HfZr3S8 (Amm2, orthorhombic) / MACE-MPA-0+D3(BJ) (machine-learned potential) / volume: 20.2 Å³ per atom